DFT results

intermetallic TiNb2Mn (Immm) was studied in MACE-MPA-0 (machine-learned potential) (remark: without LO-TO splitting), where its ω_max(Γ) equals 253 cm^-1.